First-principles data

crystal & symmetry & system & method & result & measured \\
\hline
ZrTe₂ & P3̄m1 & - & PBE+D3(BJ) & frequency of the lowest Γ-point optical mode (negative values denote imaginary frequencies) 101.5 1/cm & - \\
NbNiCuAl & P4mm & - & PET-OMat-S (machine-learned potential) & frequency of the lowest Γ-point optical mode (negative values denote imaginary frequencies) 149.1 1/cm & - \\
Hg₆SSe₄Te & P3m1 & - & Stillinger-Weber (force field) & frequency of the lowest Γ-point optical mode (negative values denote imaginary frequencies) 21.49 1/cm & - \\
Li₂CdSiS₄ & I4̄ & - & GGA-PBE & frequency of the lowest Γ-point optical mode (negative values denote imaginary frequencies) 87.52 1/cm; ⟨ε∞⟩ 4.625 & - \\
PbSi4Ge5 & I-4m2 & - & GFN1-xTB (tight binding) & frequency of the lowest Γ-point optical mode (negative values denote imaginary frequencies) 34.08 1/cm & - \\
TiNb₂MoN₄ & P3m1 & - & GGA-PBEsol & frequency of the lowest Γ-point optical mode (negative values denote imaginary frequencies) 140.2 1/cm & - \\
ordered Sn₀.₂₅Ge₀.₇₅ & P4̄m2 & +2% biaxial strain in the (100) plane & GGA-PBE & frequency of the lowest Γ-point optical mode (negative values denote imaginary frequencies) 61.98 1/cm & - \\
Mn₃Ni₃Sn₂ & Pm & - & MACE-MPA-0 (machine-learned potential) & frequency of the lowest Γ-point optical mode (negative values denote imaginary frequencies) 63.90 1/cm & - \\
Al₂GeSiO₇ & Cm & - & SevenNet-l3i5 (machine-learned potential) & frequency of the lowest Γ-point optical mode (negative values denote imaginary frequencies) -40.54 1/cm & - \\
Zn₂AsBr & R3m & +2.25% uniaxial strain along [11-20], other dimensions held & PET-OMAD-S (machine-learned potential) & frequency of the lowest Γ-point optical mode (negative values denote imaginary frequencies) 36.59 1/cm & - \\
HfZr2SiO8 & C222 & - & MACE-MPA-0 (machine-learned potential) & frequency of the lowest Γ-point optical mode (negative values denote imaginary frequencies) 88.30 1/cm & - \\
L1₀-ordered AuAg & - & -1.5% uniaxial strain along [100] & EAM (force field) & frequency of the lowest Γ-point optical mode (negative values denote imaginary frequencies) 96.07 1/cm & - \\
Cu2InAlO4 & P-3m1 & +1.2% uniaxial strain along [1-100] & MACE-MPA-0+D3(BJ) (machine-learned potential) & frequency of the lowest Γ-point optical mode (negative values denote imaginary frequencies) 44.01 1/cm & - \\
ScInO₃ & R32 & - & GGA-PBE & frequency of the lowest Γ-point optical mode (negative values denote imaginary frequencies) 148.5 1/cm; ⟨ε∞⟩ 4.772; n_avg (long-wavelength limit, mean over directions) 2.185; refractive index difference ne − no -0.081 & - \\
Mg4SeTe3 & P3m1 & -1% biaxial strain in the (0001) plane & DFT-LDA & frequency of the lowest Γ-point optical mode (negative values denote imaginary frequencies) 28.35 1/cm; ⟨ε∞⟩ 5.484 & - \\
Pb3C2Ge & I-4m2 & - & PET-MAD-S 1.6 (machine-learned potential) & frequency of the lowest Γ-point optical mode (negative values denote imaginary frequencies) 28.85 1/cm & - \\
ordered Ge₀.₂₅Si₀.₇₅O₂ & Cmmm & +3% biaxial strain in the (010) plane & GGA-PBE & frequency of the lowest Γ-point optical mode (negative values denote imaginary frequencies) 220.3 1/cm & - \\
Na3PaF8 & I4/mmm & +1.2% uniaxial strain along [001] & r²SCAN & frequency of the lowest Γ-point optical mode (negative values denote imaginary frequencies) 55.03 1/cm; ⟨ε∞⟩ 2.184; n_avg (long-wavelength limit, mean over directions) 1.478; refractive index difference ne − no -0.010 & - \\
WZ GaAs & - & +3.6% uniaxial strain along [11-20] & GFN1-xTB (tight binding) & frequency of the lowest Γ-point optical mode (negative values denote imaginary frequencies) 47.02 1/cm & - \\
Na2LiS3 & Amm2 & - & PET-OMat-S+D3(BJ) (machine-learned potential) & frequency of the lowest Γ-point optical mode (negative values denote imaginary frequencies) -89.69 1/cm & - \\
ordered Zr₀.₅Ti₀.₅O₂ & I4̄m2 & +2% biaxial strain in the (001) plane, other dimensions held & DFT-LDA & frequency of the lowest Γ-point optical mode (negative values denote imaginary frequencies) -197.4 1/cm; ⟨ε∞⟩ 5.667; n_avg (long-wavelength limit, mean over directions) 2.381; refractive index difference ne − no -0.141 & Zr0.5Ti0.5O2 (Pbcn): refractive index = 2.2 (film, at 500 nm) \\
B2 AlPd & - & +1.6% uniaxial strain along [110], other dimensions held & PET-OMAD-S (machine-learned potential) & frequency of the lowest Γ-point optical mode (negative values denote imaginary frequencies) 216.9 1/cm & - \\
Hg₂Zn₄Se₃Te₃ & P3m1 & - & Stillinger-Weber (force field) & frequency of the lowest Γ-point optical mode (negative values denote imaginary frequencies) 25.14 1/cm & - \\
Al₂NP & P3m1 & +1% biaxial strain in the (0001) plane & r²SCAN & frequency of the lowest Γ-point optical mode (negative values denote imaginary frequencies) 160.3 1/cm & - \\
PdIr3SiGe3 & Pm & - & MACE-MPA-0 (machine-learned potential) & frequency of the lowest Γ-point optical mode (negative values denote imaginary frequencies) 73.94 1/cm & - \\
ordered PbS₀.₉Se₀.₁ & C2/m & - & PET-OMAD-S (machine-learned potential) & frequency of the lowest Γ-point optical mode (negative values denote imaginary frequencies) 23.51 1/cm & - \\
W2Rh2C & R-3m & - & PET-OMAD-S (machine-learned potential) & frequency of the lowest Γ-point optical mode (negative values denote imaginary frequencies) 82.88 1/cm & - \\
Sn3Ge3N8 & R3 & - & PET-OMat-S (machine-learned potential) & frequency of the lowest Γ-point optical mode (negative values denote imaginary frequencies) 90.89 1/cm & - \\
ordered Sc₀.₂Ga₀.₄Al₀.₄N & R3m & - & SevenNet-l3i5 (machine-learned potential) & frequency of the lowest Γ-point optical mode (negative values denote imaginary frequencies) 64.52 1/cm & - \\
wurtzite AlN & - & on the lattice of GaN & r²SCAN & frequency of the lowest Γ-point optical mode (negative values denote imaginary frequencies) 245.8 1/cm; ⟨ε∞⟩ 4.367; n_avg (long-wavelength limit, mean over directions) 2.090; refractive index difference ne − no 0.052 & unstrained AlN (P63mc): electronic permittivity = 4.6, refractive index = 2.1 \\
SiGeO4 & I41md & +2% uniaxial strain along [001] & rigid-ion Morse (force field) & frequency of the lowest Γ-point optical mode (negative values denote imaginary frequencies) 195.6 1/cm & - \\
Zn2Al2O5 & P63/mmc & - & SevenNet-l3i5 (machine-learned potential) & frequency of the lowest Γ-point optical mode (negative values denote imaginary frequencies) 39.65 1/cm & - \\